When Tl_In (site 1 of 4) in ordered In0.5Ga0.5Te [P3m1] (8.33% Tl-doped) is calculated with HSE06+D3, the lattice constant a is 4.189 Å, the lattice constant c is 35.35 Å, the mean distance from the doped site to its 4 nearest neighbours is 2.817 Å and the change in volume per atom is -0.416 %.

When Si substituting for Pb (6-fold site) in Pb3O4 [P42/mbc] (1 in 12) is calculated with r2SCAN, the lattice constant a is 8.770 Å, the lattice constant c is 6.399 Å, the mean distance from the doped site to its 6 nearest neighbours is 1.837 Å and the change in volume per atom is -6.344 %.

We ran r2SCAN on Bi_Ge (3-fold site) in Co2La3Ge4 [C2/m] (1 out of 12) and found that its lattice constant a is 11.59 Å, its lattice constant b is 4.247 Å, its lattice constant c is 8.341 Å, its mean distance from the doped site to its 3 nearest neighbours is 2.598 Å and its change in volume per atom is 2.433 %.

We ran r2SCAN on Ge_P (site 2 of 3) in Al6AsP5 [Cm] (1 out of 15) and found that its lattice constant a is 6.773 Å, its lattice constant b is 11.70 Å, its lattice constant c is 6.785 Å, its mean distance from the doped site to its 4 nearest neighbours is 2.444 Å and its change in volume per atom is 0.896 %.

We ran PBEsol on hcp cobalt [P63/mmc] and found that its lattice constant a is 2.452 Å, its lattice constant c is 3.961 Å, its density is 9.489 g/cm³, its mean distance to the nearest neighbour is 2.435 Å and its shortest distance between two atoms is 2.435 Å. Experimentally, it has a = 2.507, c = 4.069 Å (hcp, 298 K) and a density of 8.9 g/cm³ (α, hexagonal).

We ran r2SCAN on LaBiO3 [R-3] and found that its lattice constant a is 6.318 Å and its lattice constant c is 14.93 Å.

When P substituting for Se (site 1 of 4) in TaMoS2Se2 [P3m1] (1 in 12) is calculated with r2SCAN+D3(BJ), the lattice constant a is 3.314 Å, the lattice constant c is 25.06 Å, the mean distance from the doped site to its 3 nearest neighbours is 2.414 Å and the change in volume per atom is -0.487 %.

When Au_Ta (site 1 of 2) in 6R-tantalum disulfide (1 out of 8) is calculated with r2SCAN+rVV10, the lattice constant a is 3.377 Å, the lattice constant c is 35.91 Å, the mean distance from the doped site to its 6 nearest neighbours is 2.548 Å and the change in volume per atom is 2.205 %.